{"formula": "Nb1 O8 Ru1 V2", "sg": "#12", "xc": "GGA-PBE", "average nearest-neighbor distance at the 6-coordinate Ru site [Å]": 2.032}
{"formula": "Ag2 Lu1 O4 Ru1", "sg": "#12", "xc": "GGA-PBE", "average nearest-neighbor distance at the 6-coordinate Ru site [Å]": 2.081}